Within r2SCAN, TlFe<sub>2</sub>S<sub>3</sub> in #11 is found to have an elastic constant (C11) of 26.8 GPa, an elastic constant (C12) of 10.9 GPa, an elastic constant (C13) of 10.3 GPa, an elastic constant (C22) of 77.5 GPa, an elastic constant (C23) of 9.7 GPa and an elastic constant (C33) of 26.6 GPa.
Within r2SCAN+rVV10 shifted to the HSE06 gap, orthorhombic RbAgNpS3 (rubidium silver neptunium sulfide) in Cmcm is found to have a refractive index at long wavelengths of 2.40, an electronic permittivity of 5.77, a refractive index at 589 nm of 2.82, a birefringence at long wavelengths of 0.321, a birefringence at 589 nm of 0.730 and an onset of direct absorption at 1 per μm of 2.07 eV.
Within r2SCAN+rVV10, orthorhombic NH<sub>3</sub>BH<sub>3</sub> is found to have a nearest neighbours (N–H) of 1.02 Å and a nearest neighbours (H–B) of 1.22 Å.
Within r2SCAN+U, K<sub>2</sub>NaNpCl<sub>6</sub> in #14 is found to have a nearest neighbours (Np–Cl) of 2.75 Å, a nearest neighbours (Na–Cl) of 2.79 Å and a nearest neighbours (K–Cl) of 3.13 Å.